CoNi2Al2, (001) film, about 7 Å thick (on the ordered crystal's own axes), with Cu for the outermost Ni / HSE12s / theoretical band gap E_g: 0.0 eV
Ca2MnV2O8 [C2/m, no. 12] / PBEsol+DMFT / theoretical band gap E_g: 0.6 eV
SnBr2 [P-3m1, no. 164], 2D sheet, 2-layer-thick film / rev-vdW-DF2 / theoretical band gap E_g: 2.1 eV [measured: bulk SnBr2 (Pnma): band gap 3.4 eV]
Ba2Sr2HfTiS8 [Amm2, no. 38] / HSE06 hybrid DFT / theoretical band gap E_g: 1.1 eV
CrP4 [C2/c, no. 15], (001) face, 10.6 Å thick layer / HSE06 hybrid DFT (remark: doubtful) / theoretical band gap E_g: 0.0 eV
ScAgCuIn [F-43m, no. 216], (110) face, 6.9 Å thick layer / HSE06 hybrid DFT / theoretical band gap E_g: 0.0 eV
Na3Sr3Sb2Bi, (10-10) slab, about 14 Å thick, orientation given in the ordered crystal's axes, with barium in place of the outermost strontium / HISS / theoretical band gap E_g: 1.0 eV
Ti6Bi2N, (0001) slab, ca. 14 Å thick, in the ordered crystal's own setting / PBEsol+DMFT / theoretical band gap E_g: 0.0 eV
CaMg6Y2 [P6/mmm, no. 191], (10-10) face, 15.6 Å thick layer / r2SCAN meta-GGA / theoretical band gap E_g: 0.0 eV
MgGa3 [Pm-3m, no. 221], (111) face, 4.8 Å thick layer / GGA-PBEsol / theoretical band gap E_g: 0.0 eV
Mn4Pt4Ni5 [I4/m, no. 87] / GGA-PBEsol (remark: not the ground state) / theoretical band gap E_g: 0.0 eV
Sc5PtIn4 [P4/mmm, no. 123], (110) face, 9.2 Å thick layer / HSE06 hybrid DFT / theoretical band gap E_g: 0.0 eV